bilayer MoSSe along the AbA BcB → AbA CaC sliding path (bottom layer Se-Mo-S, top layer S-Mo-Se, read upward), in-plane lattice strained -2% along both axes, site letters run upward, cations lowercase and anions uppercase by DFT (LDA) (remark: the same calculation in r2SCAN+rVV10 missed its lab check) → shear DW width (FK model) 3.67 nm
bilayer α-In2Se3-type Al2Te3 with neither fourfold side at the interface, sliding from AbBcA BaCcB to AbBcA CbAaC stacking, atomic planes listed from the bottom, A/B/C for anions and a/b/c for cations by optB86b-vdW (remark: the same calculation in r2SCAN+rVV10 missed its lab check; sensitive to the choice of valence shells) → shear DW width (FK model) 3.84 nm
bilayer α-In2Se3-type In2Te3 with neither fourfold side at the interface, sliding from AbBcA BaCcB to AbBcA CbAaC stacking, atomic planes listed from the bottom, A/B/C for anions and a/b/c for cations by DFT (LDA) (remark: the same calculation in r2SCAN+rVV10 missed its lab check; a layer's own planes slip at some shifts, so it may keep its form only by symmetry) → shear DW width (FK model) 2.54 nm